{"compound": "hexagonal LiNbO₂", "space_group": "No. 194", "system": "pressurized to 3 GPa", "method": "DFT-PBE", "average electron effective mass [mₑ]": 1.71}
{"compound": "monoclinic ScLuAl₂O₆", "space_group": "No. 14", "method": "DFT-PBEsol", "average electron effective mass [mₑ]": 0.43}
{"compound": "tetragonal ordered SrHf₀.₅Zr₀.₅O₃", "space_group": "No. 123", "system": "pressurized to 5 GPa", "method": "BLYP", "average electron effective mass [mₑ]": 0.53}
{"compound": "trigonal SrMg₂As₂", "space_group": "No. 164", "method": "PBEsol+D3(BJ)", "average electron effective mass [mₑ]": 0.35}